1. a-InGaZnO4 model prepared by cooling at 270 K/ps, Zn atom (bonded to 4 O; 3.86 Å from the defect) at an O vacancy (charge 0; the missing O was bonded to 2 In and 1 Ga; nearest metals In at 1.0 Å, In at 2.2 Å, Ga at 2.9 Å, Ga at 3.4 Å and Zn at 3.7 Å): DFT-r2SCAN (remark: such values missed their lab check; a learned potential made the glass; the structure isn't a minimum in HSE06) quadrupole coupling C_Q of ⁶⁷Zn -22.5 MHz, field-gradient asymmetry η 0.50